DFT results

| Compound | Symmetry | System | Functional | Remark | Result |
|---|---|---|---|---|---|
| NiAs-type AlAs | P63/mmc | +2% biaxial strain in the (0001) plane | DFT-HSE06 | - | density of states within about 0.2 eV of the Fermi level 0.117 states/eV per atom; energy relative to the unstrained cell 7.560 meV/atom; mean in-plane stress, positive in tension 3.545 GPa |
| UCaO4 | R-3m | - | DFT-r2SCAN | doubtful: two programs disagree under PBEsol | mean electron effective mass 3.34 electron masses |
| potassium hexachloroplatinate (K2PtCl6) | P4/mnc, tetragonal | - | DFT (LDA) | - | calculated smallest direct gap 1.663 eV |
| SrCuCl4 | I4/mcm, tetragonal | - | SevenNet-0 (machine-learned potential) | - | bulk modulus 34 GPa |
| Ru4ZnGa5 | P4/mmm, tetragonal | - | TM | - | calculated band gap 0.00 eV |
| PbGe3C | Imm2, orthorhombic | - | DFT-PBEsol | - | calculated band gap 0.00 eV |
| Fe3Se2 | Cmcm, orthorhombic | - | DFT-PBEsol | - | net magnetic moment 0.94 μB per atom |
| Cu5Pb | C2/m, monoclinic | - | PET-MAD-S 1.6 (machine-learned potential) | - | shear modulus (Hill average) 22.74 GPa; Young's modulus (Hill average) 62.85 GPa; Poisson's ratio (Hill average) 0.382; longitudinal speed of sound in a polycrystal 3.413 km/s; transverse speed of sound in a polycrystal 1.493 km/s; elastic Debye temperature 207.1 K |
| CuAgPtNiAl4 | Pmmm, orthorhombic | - | vdW-DF-C09 | - | density of states within about 0.2 eV of the Fermi level 0.221 states/eV per atom |
| C2F6Hg2O6S2 | P-1, triclinic | P = 6 GPa | DD-RSH-CAM | - | calculated smallest direct gap 6.298 eV |
| Ti2Rh2Co2ZnAl | Imma | - | DFT (LDA) | - | calculated band gap 0.00 eV |
| Ga4AlB3N8 | Pmm2, orthorhombic | - | PET-OMat-S (machine-learned potential) | - | formation energy -0.61 eV per atom |
| Mg2Fe3Ga | R-3m | - | PBEsol+DMFT | - | largest lasting moment of a d shell in the paramagnet 1.799 μB; largest instantaneous moment of a d shell 2.322 μB; mass enhancement of the quasiparticles 4.644 |
| Ga5PAs3Sb | Imm2, orthorhombic | - | DFT-HSE06 | - | mean electron effective mass 0.07 electron masses |
| Hf2TeSH2Br2 | Pm, monoclinic | - | DFT (LDA) | doubtful: it includes the strain energy of another functional's geometry | formation energy -1.29 eV per atom |
| TbMn4Au | F-43m, cubic | - | DFT-PBEsol | not the ground state | lattice constant a 6.965 Å; density 11.32 g/cm³; mean distance to the nearest neighbour 2.598 Å |
| Al6As3Sb2Bi | C2/m, monoclinic | - | DFT-PBEsol | - | formation energy -0.08 eV per atom |
| CaNiSn | P4/nmm, tetragonal | [001] axis strained uniaxially by -1% | DFT-PBEsol | - | density of states within about 0.2 eV of the Fermi level 0.720 states/eV per atom; energy relative to the unstrained cell 0.624 meV/atom; uniaxial stress, positive in tension -0.824 GPa |
| Ba2Mn3Sb2O2 | I4/mmm, tetragonal | - | PET-OMat-S (machine-learned potential) | doubtful: it relaxed to a cell whose proportions differ from the given one's by over 8% | bulk modulus 50 GPa |
| Ni2PtAl3 | P3m1, trigonal | (10-10) biaxial strain, ε = -0.5% | rVV10 | - | density of states within about 0.2 eV of the Fermi level 0.526 states/eV per atom; energy relative to the unstrained cell 0.472 meV/atom; mean in-plane stress, positive in tension -1.152 GPa |
| CIN | R3m, rhombohedral | P = 4 GPa | MN15-L | - | mean electron effective mass 0.58 electron masses |
| ZrTaSTe3 | P3m1, trigonal | - | r2SCAN+D3(BJ) | - | density of states within about 0.2 eV of the Fermi level 0.611 states/eV per atom |
| Ga4CO4 | Cmc21, orthorhombic | - | DFT-r2SCAN | - | mean electron effective mass 0.28 electron masses |
| Hf4CB | I41md | on the lattice of Hf4CN | optB86b-vdW | - | density of states within about 0.4 eV of the Fermi level 0.744 states/eV per atom |